DFT results

orthorhombic Ga2Nb3O12Ta in Cmmm, #65 by r2SCAN => modulus of rigidity (G) 113 GPa, elastic modulus 293 GPa